Crystal & Case & Functional & Remark & Segregation energy from an interstitial site in bulk Ir (negative if bound) [eV] \\
\hline
N solute atom at the Σ3 (112) symmetric tilt grain boundary about [1-10] in fcc Ir & substituting for Ir in the grain-boundary plane, one solute per 0.72 nm² of GB area & r2SCAN meta-GGA & this method missed its lab check; the solute relaxes over 1 Å off that site & -0.42 \\